Co3Nb2Ru [R-3m, no. 166] by r2SCAN (remark: doubtful: two programs disagree under PBEsol) → extinction coefficient κ (λ = 589 nm) 4.312
In5GaAs3Sb3 [Pmm2] by TASK (remark: doubtful) → extinction coefficient κ (λ = 589 nm) 0.692
ordered Ge0.5Sn0.5S0.25Te0.75 [P4mm, no. 99] by HSE06 (remark: doubtful) → extinction coefficient κ (λ = 589 nm) 4.848
MoS8Ti2V [Pmm2, no. 25] by r²SCAN+rVV10 (remark: doubtful) → extinction coefficient κ (λ = 589 nm) 1.090
Au2CdGeS4 [Pmn21, no. 31], on the lattice of Ag2CdGeS4 by HSE06 (remark: doubtful) → extinction coefficient κ (λ = 589 nm) 0.000
indium monosulfide (InS) [Pnnm, no. 58] by HSE06 (remark: doubtful) → extinction coefficient κ (λ = 589 nm) 0.000
HfTa4C3N [Cm] by PBEsol (remark: doubtful: two programs disagree under PBEsol) → extinction coefficient κ (λ = 589 nm) 3.672, extinction coefficient κ (λ = 193 nm) 1.931
Heusler Co2GeMn by r2SCAN (remark: doubtful: two programs disagree under PBEsol) → extinction coefficient κ (λ = 589 nm) 1.401